Computed values

crystal	symmetry	system	method	remark	ideal strength in uniaxial strain (first peak of the true stress) [GPa]	engineering tensile strain at the peak stress [%]	ratio of the ideal strength to the longitudinal modulus
GaSb (gallium antimonide)	F-43m	uniaxial strain ⊥ (100), zero transverse strain	r2SCAN	not checked against measurements	13.8	33	0.161